{"compound": "HCOOH(ads) → HCOO(ads) + H(ads) on chd-precovered (1.2 nm⁻²) Ru(10-15)", "system": "1.69 nm² cell, chd: 1,3-cyclohexadiene", "method": "RPBE//rev-vdW-DF2", "remark": "the clean surface's cell may differ in width", "change in apparent activation energy relative to the clean surface, both measured from the gas phase [eV]": -0.02}
{"compound": "dissociation of adsorbed CH3CH(CH3)OH into adsorbed CH3CH(CH3)O and H on Rh(111) with 1.9 preadsorbed Cp ligands per nm²", "system": "1.57 nm² cell", "method": "rev-vdW-DF2", "remark": "this method missed its lab check on clean surfaces' barriers; the clean surface's cell may differ in width", "change in apparent activation energy relative to the clean surface, both measured from the gas phase [eV]": -0.08}
{"compound": "reaction Ti(CH3)2Cp2* → Ti(CH3)2(Cp)* + (Cp)* on Si-terminated C54-TiSi2(111) precovered with 8.8 Si per nm²", "system": "1.82 nm² cell", "method": "RPBE//rev-vdW-DF2", "remark": "the search may have missed a lower arrangement of the layer; it binds differently on the clean surface", "change in apparent activation energy relative to the clean surface, both measured from the gas phase [eV]": -0.03}
{"compound": "the reaction Ir(C2H4)2(Cp)* → Ir(C2H4)2* + (Cp)* on Ir(111) precovered with 5.6 CO per nm²", "system": "1.61 nm² cell", "method": "rev-vdW-DF2", "remark": "this method missed its lab check on clean surfaces' barriers; the clean surface's value is doubtful; DFT didn't follow the whole path", "change in apparent activation energy relative to the clean surface, both measured from the gas phase [eV]": 0.33}
{"compound": "reaction Mo(CH2CHCH2)Cp(CO)2* → Mo(cyclo[CCHCHCHCH])(CH2CHCH2)(CO)2* + H* on Mo(321) precovered with 10.8 O per nm²", "system": "1.67 nm² cell", "method": "rev-vdW-DF2", "remark": "this method missed its lab check on clean surfaces' barriers; the barrier may be far too high, as the path may not begin at the reactant's lowest pose; the clean surface was searched harder than the layer; it binds differently on the clean surface", "change in apparent activation energy relative to the clean surface, both measured from the gas phase [eV]": 4.81}
{"compound": "reaction SiH3Cl* → SiH3* + Cl* on Si-terminated Mo3Si(110) precovered with 8.9 Cl per nm²", "system": "1.35 nm² cell", "method": "optB88-vdW//rev-vdW-DF2", "remark": "the same calculation in rev-vdW-DF2 missed its lab check on clean surfaces' barriers; the saddle has no imaginary mode on a rigid slab; the layer rearranges into a higher form than its reference, and a lower one may exist; DFT didn't follow the whole path; it binds differently on the clean surface", "change in apparent activation energy relative to the clean surface, both measured from the gas phase [eV]": 3.81}
{"compound": "the reaction MoH2Cp2* → MoHCp2* + H* on Si-terminated tetragonal MoSi2(112) precovered with 7.3 H per nm²", "system": "1.65 nm² cell", "method": "optB88-vdW//rev-vdW-DF2", "remark": "the same calculation in rev-vdW-DF2 missed its lab check on clean surfaces' barriers; the surface itself rearranges; the clean surface was searched harder than the layer; the clean surface's value is doubtful", "change in apparent activation energy relative to the clean surface, both measured from the gas phase [eV]": 0.19}